formula; case; method; remark; result
a-InGaZnO₄ cooled at a rate of 3 × 10¹² K/s; "O atom (bonded to 2 Ga and 1 Zn; 3.81 Å from the defect) at an O vacancy (charge 0; the missing O was bonded to 1 In, 1 Ga and 2 Zn; nearest metals Ga at 1.5 Å, Zn at 1.5 Å, In at 2.2 Å, Zn at 2.5 Å and Zn at 3.6 Å)"; DFT-r2SCAN; "not checked against measurements; a learned potential made the glass; with the core hole its sign may differ"; "initial-state O 1s binding-energy shift (relative to its element's mean in the defect-free film) 0.27 eV; initial-state O 1s binding-energy shift (relative to the same atom without the defect) 0.00 eV"
amorphous In-Ga-Zn oxide (In:Ga:Zn = 1:2:1); "O atom (bonded to 2 In, 1 Ga and 1 Zn; 3.90 Å from the defect) at interstitial H (charge +1; as a hydroxyl; nearest metals Ga at 2.4 Å, Zn at 2.7 Å, In at 2.7 Å, Ga at 2.8 Å and In at 3.0 Å)"; DFT-r2SCAN; "not checked against measurements; a learned potential made the glass; without the cell's charged background, about 0.2 eV higher per unit of positive charge; with the core hole its sign may differ"; "initial-state O 1s binding-energy shift (relative to its element's mean in the defect-free film) 0.73 eV; initial-state O 1s binding-energy shift (relative to the same atom without the defect) 0.15 eV"
a-In–Ga–Zn–O with cation ratio In:Ga:Zn = 2:1:1; "O atom (bonded to 4 In; 3.71 Å from the defect) at interstitial H (charge +1; as a hydroxyl; nearest metals In at 2.6 Å, In at 2.8 Å, In at 2.8 Å, In at 3.0 Å and Ga at 3.1 Å)"; DFT-r2SCAN; "not checked against measurements; a learned potential made the glass; without the cell's charged background, about 0.2 eV higher per unit of positive charge; with the core hole its sign may differ"; "initial-state O 1s binding-energy shift (relative to its element's mean in the defect-free film) 0.06 eV; initial-state O 1s binding-energy shift (relative to the same atom without the defect) 0.04 eV"
a-In–Ga–Zn–O with cation ratio In:Ga:Zn = 2:1:2; "O atom (bonded to 1 In, 1 Ga and 1 Zn; 2.81 Å from the defect) at an O vacancy (charge +2; the missing O was bonded to 2 In, 1 Ga and 1 Zn; nearest metals Zn at 2.0 Å, Ga at 2.4 Å, In at 2.4 Å, In at 2.4 Å and Zn at 3.2 Å)"; DFT-r2SCAN; "not checked against measurements; a learned potential made the glass; includes a lasting rearrangement of the glass; without the cell's charged background, about 0.2 eV higher per unit of positive charge; with the core hole its sign may differ"; "initial-state O 1s binding-energy shift (relative to its element's mean in the defect-free film) 0.09 eV; initial-state O 1s binding-energy shift (relative to the same atom without the defect) 0.43 eV"
amorphous In-Ga oxide (In:Ga = 2:1); "O atom (bonded to 1 In and 2 Ga; 1.70 Å from the defect) at interstitial H (charge -1; as a hydroxyl; nearest metals Ga at 2.4 Å, In at 2.4 Å, Ga at 2.4 Å, In at 2.7 Å and Ga at 2.7 Å)"; DFT-r2SCAN; "not checked against measurements; a learned potential made the glass; the structure isn't a minimum in HSE06; metals trap two of the electrons, and in HSE06 such forms are almost never as stable as charge +1; without the cell's charged background, about 0.2 eV higher per unit of positive charge; with the core hole its sign may differ"; "initial-state O 1s binding-energy shift (relative to its element's mean in the defect-free film) 0.19 eV; initial-state O 1s binding-energy shift (relative to the same atom without the defect) -0.35 eV"
MIM capacitor with TiN(001) electrodes, amorphous HfO₂ and amorphous SiO₂ dielectrics and 1.7 added O per nm²; model's only O atom bonded to one Hf and one Si in the amorphous SiO2 in a stack; PBEsol on r2SCAN geometries; "atoms' shifts narrowly missed their lab check; one small model of the interface; the shift's zero is unsure by a few tenths of an eV; includes this model's interface dipole"; initial-state O 1s binding-energy shift (relative to the mean line 3 to 5.5 Å from the metal in the amorphous HfO2) -0.06 eV
non-crystalline In-Ga oxide of metal composition In:Ga = 1:2; "O atom (of a hydroxyl; neighbours In at 2.16 Å (which has 6 O), In at 2.20 Å (5 O), Ga at 2.26 Å (6 O); H at 0.989 Å; 0.99 Å from the defect) at interstitial H (charge +1; as a hydroxyl; nearest metals Ga at 2.3 Å, In at 2.5 Å, In at 2.5 Å, Ga at 2.7 Å and Ga at 2.9 Å)"; DFT-r2SCAN; "not checked against measurements; a learned potential made the glass; without the cell's charged background, about 0.2 eV higher per unit of positive charge; with the core hole its sign may differ"; "initial-state O 1s binding-energy shift (relative to its element's mean in the defect-free film) 0.68 eV; initial-state O 1s binding-energy shift (relative to the same atom without the defect) 1.03 eV"
amorphous In-Ga-Zn oxide (In:Ga:Zn = 2:2:1); O atom (neighbours Ga at 1.91 Å (which has 5 O), Zn at 2.08 Å (4 O), In at 2.16 Å (6 O), In at 2.17 Å (6 O)), defect-free, quenched sample 7; DFT-r2SCAN; "not checked against measurements; a learned potential made the glass"; initial-state O 1s binding-energy shift (relative to its element's mean in the defect-free film) -0.04 eV
non-crystalline Ga-Zn oxide of metal composition Ga:Zn = 1:1; "O atom (bonded to 1 Ga and 2 Zn; 3.88 Å from the defect) at an O vacancy holding two H (charge +2; as one H on metal and a hydroxyl; the missing O was bonded to 2 Ga and 1 Zn; nearest metals Ga at 1.7 Å, Ga at 2.1 Å, Zn at 2.2 Å, Zn at 3.3 Å and Zn at 3.5 Å)"; DFT-r2SCAN; "not checked against measurements; a learned potential made the glass; without the cell's charged background, about 0.2 eV higher per unit of positive charge; with the core hole its sign may differ"; "initial-state O 1s binding-energy shift (relative to its element's mean in the defect-free film) 0.05 eV; initial-state O 1s binding-energy shift (relative to the same atom without the defect) 0.12 eV"
non-crystalline Ga-Zn oxide of metal composition Ga:Zn = 1:2; "O atom (bonded to 2 Ga and 2 Zn; 3.59 Å from the defect) at interstitial H (charge +1; as a hydroxyl; nearest metals Ga at 2.4 Å, Zn at 2.5 Å, Zn at 2.5 Å, Zn at 2.6 Å and Zn at 2.8 Å)"; DFT-r2SCAN; "not checked against measurements; a learned potential made the glass; includes a lasting rearrangement of the glass; without the cell's charged background, about 0.2 eV higher per unit of positive charge; with the core hole its sign may differ"; "initial-state O 1s binding-energy shift (relative to its element's mean in the defect-free film) 0.24 eV; initial-state O 1s binding-energy shift (relative to the same atom without the defect) 0.24 eV"
amorphous In2O3; "O atom (bonded to 4 In; 3.32 Å from the defect) at an O vacancy (charge 0; the missing O was bonded to 3 In; nearest metals In at 1.9 Å, In at 2.4 Å, In at 3.1 Å, In at 3.7 Å and In at 3.8 Å)"; DFT-r2SCAN; "not checked against measurements; a learned potential made the glass; the structure isn't a minimum in HSE06; it may ionize in a larger cell; includes a lasting rearrangement of the glass; with the core hole its sign may differ"; "initial-state O 1s binding-energy shift (relative to its element's mean in the defect-free film) 0.65 eV; initial-state O 1s binding-energy shift (relative to the same atom without the defect) -0.05 eV"
amorphous In-Ga-Zn oxide (In:Ga:Zn = 10:1:1); "O atom (bonded to 3 In and 1 Ga; to 2 In and 1 Ga without the defect; 2.93 Å from the defect) at interstitial H (charge -1; as H on metal; nearest metals In at 1.8 Å, In at 1.9 Å, Ga at 3.1 Å, Ga at 3.3 Å and In at 3.3 Å)"; DFT-r2SCAN; "not checked against measurements; a learned potential made the glass; usually not the lowest form at this charge; includes a lasting rearrangement of the glass; without the cell's charged background, about 0.2 eV higher per unit of positive charge; with the core hole its sign may differ"; "initial-state O 1s binding-energy shift (relative to its element's mean in the defect-free film) -0.06 eV; initial-state O 1s binding-energy shift (relative to the same atom without the defect) 0.36 eV"
a-In–Ga–Zn–O with cation ratio In:Ga:Zn = 1:1:4; "O atom (bonded to 1 Ga and 2 Zn; 2.72 Å from the defect) at interstitial H (charge -1; as H on metal; nearest metals Zn at 1.6 Å, Zn at 2.0 Å, Zn at 2.5 Å, Zn at 2.7 Å and Zn at 3.1 Å)"; DFT-r2SCAN; "not checked against measurements; a learned potential made the glass; usually not the lowest form at this charge; without the cell's charged background, about 0.2 eV higher per unit of positive charge; with the core hole its sign may differ"; "initial-state O 1s binding-energy shift (relative to its element's mean in the defect-free film) -0.40 eV; initial-state O 1s binding-energy shift (relative to the same atom without the defect) -0.16 eV"
amorphous Ga-Zn oxide (Ga:Zn = 2:1); "O atom (bonded to 3 Ga; 3.62 Å from the defect) at an O vacancy holding one H (charge -1; as H on metal; the missing O was bonded to 2 Ga and 2 Zn; nearest metals Ga at 1.1 Å, Ga at 1.7 Å, Zn at 2.5 Å, Ga at 3.2 Å and Zn at 3.4 Å)"; DFT-r2SCAN; "not checked against measurements; a learned potential made the glass; metals trap two of the electrons, and in HSE06 such forms are almost never as stable as charge +1; includes a lasting rearrangement of the glass; without the cell's charged background, about 0.2 eV higher per unit of positive charge; with the core hole its sign may differ"; "initial-state O 1s binding-energy shift (relative to its element's mean in the defect-free film) 0.34 eV; initial-state O 1s binding-energy shift (relative to the same atom without the defect) -0.07 eV"
a-In–Ga–Zn–O with cation ratio In:Ga:Zn = 4:1:1; "O atom (of a hydroxyl; neighbours In at 2.18 Å (which has 6 O), In at 2.18 Å (6 O), In at 2.27 Å (6 O); H at 0.980 Å; 0.98 Å from the defect) at interstitial H (charge -1; as a hydroxyl; nearest metals Zn at 2.3 Å, In at 2.5 Å, In at 2.6 Å, In at 2.6 Å and In at 2.8 Å)"; DFT-r2SCAN; "not checked against measurements; a learned potential made the glass; it may ionize in a larger cell; metals trap two of the electrons, and in HSE06 such forms are almost never as stable as charge +1; without the cell's charged background, about 0.2 eV higher per unit of positive charge; with the core hole its sign may differ"; "initial-state O 1s binding-energy shift (relative to its element's mean in the defect-free film) 1.02 eV; initial-state O 1s binding-energy shift (relative to the same atom without the defect) 1.81 eV"
a-In–Ga–Zn–O with cation ratio In:Ga:Zn = 4:2:3; "O atom (bonded to 1 In, 1 Ga and 2 Zn; 3.74 Å from the defect) at interstitial H (charge -1; as a hydroxyl; nearest metals Zn at 2.6 Å, In at 2.6 Å, In at 2.7 Å, Ga at 2.8 Å and Ga at 3.1 Å)"; DFT-r2SCAN; "not checked against measurements; a learned potential made the glass; it may ionize in a larger cell; metals trap two of the electrons, and in HSE06 such forms are almost never as stable as charge +1; without the cell's charged background, about 0.2 eV higher per unit of positive charge; with the core hole its sign may differ"; "initial-state O 1s binding-energy shift (relative to its element's mean in the defect-free film) 0.20 eV; initial-state O 1s binding-energy shift (relative to the same atom without the defect) 0.04 eV"
non-crystalline In-Zn oxide of metal composition In:Zn = 1:3; O atom (neighbours Zn at 1.89 Å (which has 4 O), Zn at 1.94 Å (4 O), Zn at 1.98 Å (4 O), Zn at 2.08 Å (4 O)), quenched, defect-free, sample ID 2; DFT-r2SCAN; "not checked against measurements; a learned potential made the glass"; initial-state O 1s binding-energy shift (relative to its element's mean in the defect-free film) 0.41 eV
a-In–Ga–Zn–O with cation ratio In:Ga:Zn = 3:1:1; "O atom (bonded to 3 In; to 4 In without the defect; 3.21 Å from the defect) at an O vacancy holding two H (charge +2; as one H on metal and a hydroxyl; the missing O was bonded to 3 In and 1 Ga; nearest metals Ga at 1.7 Å, In at 2.3 Å, In at 2.6 Å, In at 2.9 Å and In at 3.3 Å)"; DFT-r2SCAN; "not checked against measurements; a learned potential made the glass; without the cell's charged background, about 0.2 eV higher per unit of positive charge; with the core hole its sign may differ"; "initial-state O 1s binding-energy shift (relative to its element's mean in the defect-free film) -0.28 eV; initial-state O 1s binding-energy shift (relative to the same atom without the defect) -0.26 eV"
non-crystalline Ga-Zn oxide of metal composition Ga:Zn = 5:1; "O atom (bonded to 3 Ga; 2.84 Å from the defect) at an O vacancy holding two H (charge 0; as two H on metals; the missing O was bonded to 2 Ga and 2 Zn; nearest metals Zn at 1.8 Å, Ga at 2.0 Å, Ga at 2.1 Å, Zn at 2.3 Å and Ga at 3.3 Å)"; DFT-r2SCAN; "not checked against measurements; a learned potential made the glass; with the core hole its sign may differ"; "initial-state O 1s binding-energy shift (relative to its element's mean in the defect-free film) -0.18 eV; initial-state O 1s binding-energy shift (relative to the same atom without the defect) 0.03 eV"
non-crystalline In-Zn oxide of metal composition In:Zn = 2:1; "O atom (bonded to 2 In and 1 Zn; 3.17 Å from the defect) at interstitial H (charge -1; as H on metal; nearest metals Zn at 1.7 Å, In at 2.0 Å, Zn at 2.7 Å, In at 2.8 Å and In at 3.2 Å)"; DFT-r2SCAN; "not checked against measurements; a learned potential made the glass; usually not the lowest form at this charge; without the cell's charged background, about 0.2 eV higher per unit of positive charge; with the core hole its sign may differ"; "initial-state O 1s binding-energy shift (relative to its element's mean in the defect-free film) -0.17 eV; initial-state O 1s binding-energy shift (relative to the same atom without the defect) 0.18 eV"
a-In–Ga–Zn–O with cation ratio In:Ga:Zn = 1:3:2; "O atom (of a hydroxyl; neighbours Ga at 1.96 Å (which has 4 O), Zn at 1.99 Å (4 O), Zn at 2.14 Å (4 O); H at 1.017 Å; 1.02 Å from the defect) at interstitial H (charge -1; as a hydroxyl; nearest metals Ga at 2.4 Å, Zn at 2.5 Å, Zn at 2.5 Å, Zn at 2.7 Å and Ga at 2.7 Å)"; DFT-r2SCAN; "not checked against measurements; a learned potential made the glass; metals trap two of the electrons, and in HSE06 such forms are almost never as stable as charge +1; includes a lasting rearrangement of the glass; without the cell's charged background, about 0.2 eV higher per unit of positive charge; with the core hole its sign may differ"; "initial-state O 1s binding-energy shift (relative to its element's mean in the defect-free film) 1.23 eV; initial-state O 1s binding-energy shift (relative to the same atom without the defect) 1.73 eV"
amorphous In-Ga-Zn oxide (In:Ga:Zn = 1:1:2); "O atom (bonded to 1 In, 1 Ga and 1 Zn; 3.02 Å from the defect) at interstitial H (charge -1; as H on metal; nearest metals Zn at 1.7 Å, In at 1.9 Å, Ga at 2.9 Å, Zn at 3.4 Å and Zn at 3.5 Å)"; DFT-r2SCAN; "not checked against measurements; a learned potential made the glass; usually not the lowest form at this charge; without the cell's charged background, about 0.2 eV higher per unit of positive charge; with the core hole its sign may differ"; "initial-state O 1s binding-energy shift (relative to its element's mean in the defect-free film) -0.13 eV; initial-state O 1s binding-energy shift (relative to the same atom without the defect) 0.12 eV"
non-crystalline In-Zn oxide of metal composition In:Zn = 1:2; "O atom (bonded to 2 In and 2 Zn; 3.01 Å from the defect) at interstitial H (charge +1; as a hydroxyl; nearest metals Zn at 2.4 Å, Zn at 2.6 Å, Zn at 2.6 Å, Zn at 2.6 Å and Zn at 2.7 Å)"; DFT-r2SCAN; "not checked against measurements; a learned potential made the glass; the structure isn't a minimum in HSE06; without the cell's charged background, about 0.2 eV higher per unit of positive charge; with the core hole its sign may differ"; "initial-state O 1s binding-energy shift (relative to its element's mean in the defect-free film) 0.09 eV; initial-state O 1s binding-energy shift (relative to the same atom without the defect) -0.16 eV"